According to DFT-r2SCAN, the (001) surface of Pd3Bi (Pmma) (PdBi-terminated, with 4 Pd beneath) has a vacuum work function of 4.65 eV.